CaGa2Se4 (space group Cccm) by r²SCAN+rVV10 -> electron effective mass along a 0.32 mₑ, electron mass parallel to the c-axis 0.38 mₑ, electron mass parallel to the b-axis 0.46 mₑ
Ca2MgO3 (space group Immm) by r²SCAN -> electron effective mass along a 0.44 mₑ, electron mass parallel to the c-axis 0.60 mₑ, electron mass parallel to the b-axis 1.5 mₑ
C10H16ClNO (space group P21) by r²SCAN+rVV10 -> electron mass parallel to the b-axis 1.6 mₑ, electron effective mass along a 1.7 mₑ
CuSe2O5 (space group P21/c) by r²SCAN -> electron mass parallel to the b-axis 13 mₑ
Cu4O(PO4)2 (space group Pnma) by r²SCAN -> electron effective mass along a 2.5 mₑ, electron mass parallel to the b-axis 2.8 mₑ
CdTeAt (space group C2/m) by r²SCAN+rVV10 -> electron effective mass along an axis tilted 8 degrees from [101] 0.12 mₑ, electron effective mass along an axis tilted 20 degrees from [10−1] 0.33 mₑ, electron mass parallel to the b-axis 0.38 mₑ
Tl2Ca3O6 (space group Pbam) by r²SCAN -> electron mass parallel to the b-axis 0.29 mₑ, electron mass parallel to the c-axis 0.38 mₑ, electron effective mass along a 0.42 mₑ
NiCr2O4 (space group Ima2) by r²SCAN+U -> electron effective mass along a 5.6 mₑ, electron mass parallel to the c-axis 6.0 mₑ, electron mass parallel to the b-axis 45 mₑ
Sr2LaTa3O11 (space group Immm) by r²SCAN -> electron effective mass along a 0.69 mₑ, electron mass parallel to the b-axis 3.2 mₑ, electron mass parallel to the c-axis 5.7 mₑ
Ba3CoNb2O9 (space group P-3m1) by r²SCAN+U -> ab-plane effective electron mass 0.84 mₑ, electron mass parallel to the c-axis 0.98 mₑ
TlSc2I6 (space group C2/m) by r²SCAN+rVV10 -> electron effective mass along an axis tilted 11 degrees from [101] 0.77 mₑ, electron effective mass along an axis tilted 13 degrees from [10−1] 1.2 mₑ, electron mass parallel to the b-axis 3.0 mₑ
Sr2TmTaO6 (space group P21/c) by r²SCAN -> electron effective mass at 4° from the normal to the ab plane 0.82 mₑ, electron mass parallel to the b-axis 0.94 mₑ, electron effective mass at 4° from the a axis 1.0 mₑ
HfGe(BO3)2 (space group R-3) by r²SCAN -> ab-plane effective electron mass 1.1 mₑ, electron mass parallel to the c-axis 1.1 mₑ
NaLiCa2Cl6 (space group R3) by r²SCAN+rVV10 -> ab-plane effective electron mass 0.47 mₑ, electron mass parallel to the c-axis 0.55 mₑ
K2ZnCl4 (space group Pna21) by r²SCAN+rVV10 -> electron effective mass along a 0.44 mₑ, electron mass parallel to the c-axis 0.45 mₑ, electron mass parallel to the b-axis 0.49 mₑ
Ag2HgOCl2 (space group Cmc21) by r²SCAN -> electron mass parallel to the c-axis 0.37 mₑ, electron mass parallel to the b-axis 0.45 mₑ, electron effective mass along a 0.62 mₑ
K2HfGe2O7 (space group C2/c) by r²SCAN -> electron effective mass along a 0.41 mₑ, electron mass parallel to the b-axis 0.43 mₑ, effective electron mass along c* 0.55 mₑ
Sr2Mn3O8 (space group C2/m) by r²SCAN+U -> electron effective mass in a direction tilted 4 degrees from the c axis 2.0 mₑ, electron mass parallel to the b-axis 7.2 mₑ, electron effective mass at 4° from the normal to the bc plane 8.0 mₑ
CaNpCl6 (space group R-3) by r²SCAN+rVV10 -> ab-plane effective electron mass 22 mₑ, electron mass parallel to the c-axis 13 mₑ
PbCdCoO4 (space group Imma) by r²SCAN+U -> electron mass parallel to the b-axis 0.26 mₑ, electron mass parallel to the c-axis 0.28 mₑ, electron effective mass along a 0.30 mₑ
SrLaCuRuO6 (space group Pc) by r²SCAN -> electron mass parallel to the b-axis 0.99 mₑ, electron effective mass at 2° from the a axis 1.2 mₑ, electron effective mass at 2° from the normal to the ab plane 4.6 mₑ
K4Na2AsP (space group P-6m2) by r²SCAN+rVV10 -> ab-plane effective electron mass 0.17 mₑ, electron mass parallel to the c-axis 0.19 mₑ
SeF (space group P1) by r²SCAN+rVV10 -> electron effective mass along an axis tilted 19 degrees from [110] 0.48 mₑ, effective electron mass along a direction 20° from [010] 0.93 mₑ
Cs3PrTm2Se6 (space group C2/m) by r²SCAN+rVV10 -> electron effective mass at 2° from the normal to the ab plane 0.57 mₑ, effective mass of electrons in the plane perpendicular to that direction 0.44 mₑ
C12H24B2F8Na5NdO21 (space group R32) by r²SCAN+rVV10 -> ab-plane effective electron mass 14 mₑ, electron mass parallel to the c-axis 23 mₑ
NaGeAs3 (space group P21/m) by r²SCAN+rVV10 -> electron effective mass along an axis tilted 5 degrees from [10−1] 0.099 mₑ, electron effective mass along an axis tilted 21 degrees from [101] 0.27 mₑ, electron mass parallel to the b-axis 1.4 mₑ
K2TiMo3O12 (space group R-3m) by r²SCAN -> ab-plane effective electron mass 0.96 mₑ, electron mass parallel to the c-axis 20 mₑ
Gd3ReO7 (space group Cmcm) by r²SCAN -> electron mass parallel to the b-axis 1.8 mₑ, electron effective mass along a 18 mₑ
MgMnSe2 (space group P-4m2) by r²SCAN+rVV10 -> ab-plane effective electron mass 0.70 mₑ, electron mass parallel to the c-axis 1.0 mₑ
Rb2GeI2Cl2 (space group I4/mmm) by r²SCAN+rVV10 -> ab-plane effective electron mass 0.23 mₑ, electron mass parallel to the c-axis 4.1 mₑ
Ba2CrHO3 (space group Immm) by r²SCAN -> electron effective mass along a 0.23 mₑ, electron mass parallel to the b-axis 7.6 mₑ
Sr2GeSe2S2 (space group P21/m) by r²SCAN+rVV10 -> electron effective mass in a direction tilted 3 degrees from the c axis 0.32 mₑ, electron mass parallel to the b-axis 0.91 mₑ, electron effective mass at 3° from the normal to the bc plane 8.0 mₑ